At the DFT-HSE06 level, O_i near the o-HfO$_{2}$(100)/a-SiO$_{2}$ interface (0.1 Å into the orthorhombic HfO2 from interface 1, bonded to 4 Hf at charge +1, bonded to 3 Hf at charge -2) (remark: one site in one model; the defect moves or rebonds away from this site; this method missed its lab check; includes rebonding) shows an optical (+1 → 0) transition level above the o-HfO$_{2}$ VBM of 3.41 eV, a reorganisation energy released in charge state 0 after vertical charge transition from +1 of 1.76 eV and a ΔQ (+1/0) of 6.3 amu^½ Å.
According to DFT-HSE06, interstitial H near the interface of orthorhombic HfO2(100) on amorphous Al2O3 (3.5 Å into the amorphous Al2O3 from interface 1, bonded to 1 O at charge +1, bonded to 2 Al at charge -1) (remark: one site in one model; a metastable level; its depth differs with its charge; this method missed its lab check; includes rebonding) has an optical (0 → +1) transition level above the o-HfO$_{2}$ VBM of 0.52 eV, a reorganisation energy released in charge state +1 after vertical charge transition from 0 of 5.24 eV and a ΔQ (+1/0) of 8.2 amu^½ Å.